Simulation summary

Ba₅Sr₃ in Pmm2 by r2SCAN → nearest neighbours (Ba–Sr) 4.39 Å, nearest neighbours (Sr–Sr) 4.41 Å, nearest neighbours (Ba–Ba) 4.43 Å
La₃FeSb in Pm-3m by r2SCAN+rVV10 → nearest neighbours (La–Fe) 2.60 Å, nearest neighbours (La–Sb) 3.67 Å
LiScPdGe in F-43m by r2SCAN → nearest neighbours (Li–Ge) 2.71 Å, nearest neighbours (Li–Sc) 2.71 Å, nearest neighbours (Sc–Pd) 2.71 Å
Am₂Zr₇O₁₆ in R-3 by r2SCAN → nearest neighbours (Zr–O) 2.05 Å, nearest neighbours (Am–O) 2.52 Å
Ca₂NiH₆ in Fm-3m by r2SCAN → nearest neighbours (Ni–H) 1.64 Å, nearest neighbours (Ca–H) 2.48 Å
VCr₂Pd₉ in P4/mmm by r2SCAN → nearest neighbours (Pd–Pd) 2.72 Å, nearest neighbours (V–Pd) 2.72 Å, nearest neighbours (Cr–Pd) 2.74 Å
Sr₄CaNb₃O₁₂ in Im-3m by r2SCAN → nearest neighbours (Nb–O) 1.91 Å, nearest neighbours (Ca–O) 2.18 Å, nearest neighbours (Sr–O) 2.90 Å
CaAuBr4 in P21/c by r2SCAN+rVV10 → nearest neighbours (Au–Br) 2.55 Å, nearest neighbours (Ca–Br) 2.88 Å
TiC₅H₅Cl₃ in P2₁/m by r2SCAN+rVV10 → nearest neighbours (C–H) 1.08 Å, nearest neighbours (Ti–Cl) 2.23 Å
In₁₂Ga₂Sn₅ in C2/m by r2SCAN → nearest neighbours (Ga–Ga) 2.69 Å, nearest neighbours (In–Ga) 2.83 Å, nearest neighbours (Ga–Sn) 2.95 Å, nearest neighbours (In–Sn) 2.95 Å, nearest neighbours (In–In) 3.04 Å
Tl₂CuRhBr₆ in Fm-3m by r2SCAN+rVV10 → nearest neighbours (Rh–Br) 2.51 Å, nearest neighbours (Cu–Br) 2.57 Å, nearest neighbours (Tl–Br) 3.59 Å
CaNi4SbP2 in P4/mmm by r2SCAN → nearest neighbours (Ni–P) 2.23 Å, nearest neighbours (Ni–Sb) 2.54 Å, nearest neighbours (Ca–Ni) 2.98 Å